Simulation summary

crystal & symmetry & theory & result \\
\hline
ThPtH & P21/m & r2SCAN & field gradient Vzz (Th) -8.48 ×10²¹ V/m²; field gradient's asymmetry (Th) 0.31; quadrupole coupling size (Th) 638 MHz; highest NQR line (Th) 188 MHz; field gradient Vzz (Pt) 31.9 ×10²¹ V/m²; field gradient's asymmetry (Pt) 0.90 \\
monoclinic CsOsC$_3$O$_3$Cl$_3$ & P2$_1$/c, No. 14 & r2SCAN & field gradient Vzz (Os) 6.67 ×10²¹ V/m²; field gradient's asymmetry (Os) 0.24 \\
C17H19IrOS & P-1 & r²SCAN+rVV10 & field gradient Vzz (Ir) -24.2 ×10²¹ V/m²; field gradient's asymmetry (Ir) 0.91; quadrupole coupling size (Ir) 478 MHz; highest NQR line (Ir) 270 MHz; field gradient's asymmetry (O) 0.16 \\
monoclinic Ti$_2$Pd$_3$Au$_2$ & C2/m, No. 12 & r2SCAN & field gradient Vzz (Au) -6.45 ×10²¹ V/m²; field gradient's asymmetry (Au) 0.78 \\
monoclinic AgAuBr$_2$ & C2/m, No. 12 & r²SCAN+rVV10 & field gradient Vzz (Au) -34.6 ×10²¹ V/m²; field gradient's asymmetry (Au) 0.22; quadrupole coupling size (Au) 458 MHz; highest NQR line (Au) 231 MHz \\
monoclinic RbSrHgBr$_5$ & C2/c, No. 15 & r²SCAN+rVV10 & field gradient Vzz (Hg) -10.1 ×10²¹ V/m²; field gradient's asymmetry (Hg) 0.36; quadrupole coupling size (Hg) 94.3 MHz; highest NQR line (Hg) 48.2 MHz \\
FeIrBr6 & P-31c & r²SCAN+U+rVV10 & field gradient Vzz (Ir) 0.53 ×10²¹ V/m²; field gradient's asymmetry (Ir) 0.00; quadrupole coupling size (Ir) 10.4 MHz; highest NQR line (Ir) 5.18 MHz \\
orthorhombic Y$_7$Au$_2$Se$_2$ & Imm2, No. 44 & r2SCAN & field gradient Vzz (Au) 18.3 ×10²¹ V/m²; field gradient's asymmetry (Au) 0.67; quadrupole coupling size (Au) 242 MHz; highest NQR line (Au) 130 MHz \\
Cu2HgS & I-42d & r2SCAN & field gradient Vzz (Hg) 3.39 ×10²¹ V/m²; field gradient's asymmetry (Hg) 0.00 \\
Ba5Pt2Au5 & C2/m & r2SCAN & field gradient Vzz (Pt) 24.5 ×10²¹ V/m²; field gradient's asymmetry (Pt) 0.08 \\
tetragonal Sc$_2$IrPt$_3$Sn$_4$ & P$\bar{4}$m2, No. 115 & r2SCAN & field gradient Vzz (Ir) -12.6 ×10²¹ V/m²; field gradient's asymmetry (Ir) 0.00 \\
TlHgPuBr6 & P-31c & r²SCAN+U & field gradient Vzz (Hg) 0.82 ×10²¹ V/m²; field gradient's asymmetry (Hg) 0.44; quadrupole coupling size (Hg) 7.71 MHz; highest NQR line (Hg) 3.98 MHz \\